Simulation summary

LiGaTeS (space group Cc) was studied in r2SCAN + SOC, where its r2SCAN gap with the coupling equals 2.48 eV.

Within r2SCAN + SOC, ordered Sn0.5Ge0.5O2 (space group I41md) is found to have a r2SCAN gap with the coupling of 1.93 eV.

ordered K0.5Li0.5NH2 (space group Pnma) was studied in r2SCAN + SOC, where its r2SCAN gap with the coupling equals 3.25 eV.

Fr3LaSb2O6 (space group P-3m1) was studied in r2SCAN + SOC, where its r2SCAN gap with the coupling equals 3.35 eV.

Within r2SCAN + SOC, Rb3Mg2I2Br5 (space group I4/mmm) is found to have a r2SCAN gap with the coupling of 3.55 eV.

Within r2SCAN + SOC, Hg2Mo5O16 (space group P2/c) is found to have a r2SCAN gap with the coupling of 2.53 eV.

Ga(SeH)Se (space group Pna21) was studied in r2SCAN + SOC, where its r2SCAN gap with the coupling equals 2.25 eV.

C2H6ClN5O4 (space group P-1) was studied in r2SCAN + SOC, where its r2SCAN gap with the coupling equals 4.70 eV.